## Na2VCl4 [Cmmm, orthorhombic]
r²SCAN+U shifted to the HSE06 gap results
direct absorption edge (α = 1 μm⁻¹): 4.74 eV
computed optical absorption onset relative to E_g: 0.28 eV
direct absorption edge (α = 10 μm⁻¹): 5.88 eV
optical absorption coefficient for vertical transitions at a wavelength of 589 nm: 0.00 per μm
photovoltaic efficiency limit of a 0.5 μm film from direct optical transitions: 0.0 %

## NaCoRuCl6 [C2, monoclinic]
r²SCAN+U results
Bader volume averaged over Na sites: 9.7 Å³
Bader volume averaged over Co sites: 10.6 Å³
Bader volume averaged over Ru sites: 13.5 Å³
Bader volume averaged over Cl sites: 28.5 Å³

## C11H16Cl2N2O2Zn [P-1]
r²SCAN+rVV10 results
density-of-states mass of conduction electrons: 11 m0
effective DOS N_c (T = 300 K): 9.1e+20 cm^-3
energy separation between the two lowest conduction bands: 0.00 eV
hole effective mass: 6.6 m0
m_dh*: 6.8 m0
effective valence band density of states (300 K): 4.4e+20 cm^-3

## Cs2PaNpS4 [P2/m, monoclinic]
r²SCAN+rVV10 results
electron occupation of the 5f subshell per neptunium atom: 4.2
occupied Np 5f band center relative to the Fermi level: -1.24 eV
electron occupation of the 3p subshell per sulfur atom: 4.7
occupied S 3p band center relative to the Fermi level: -4.03 eV

## Tl3ScPu2Se6 [C2/m, monoclinic]
r²SCAN+rVV10 results
m_h* along b: 31 m0

## Rb3K2AuSb2 [R-3m, rhombohedral]
HSE06 results
computed direct band gap: 1.85 eV
computed band gap with SOC: 1.39 eV
computed min. direct gap (incl. SOC): 1.69 eV

## palladium(II) fluoride [P2_1/c, monoclinic]
HSE06 results
computed bandgap energy: 2.70 eV

## Sr2Ag2In [C2/c, monoclinic]
r2SCAN results
volume per atom: 28.3 Å³ per atom

## Sc2Pd6Al [R-3m, rhombohedral]
r2SCAN results
volume per atom: 16.7 Å³ per atom

## Ba2VCl6 [P21/c]
r²SCAN+U+rVV10 results
mean local plus induced spin moment per V atom: 3 μ_B

## Ta9Nb2 [C2/m, monoclinic]
r2SCAN results
minimum tantalum–niobium bond distance d_min: 2.83 Å
Ta–Ta nearest-neighbor distance: 2.85 Å

## Sc3Ir4In [R-3m, rhombohedral]
r2SCAN results
plasmonic figure of merit −ε′/ε″ at 633 nm: 0.33
solar absorptance α_s (opaque): 40 %
VLT (10 nm film): 35 %
spectral width of the indefinite-permittivity range: 0.00 eV
mean ε2 over 800–2500 nm (interband only, no Drude term): 67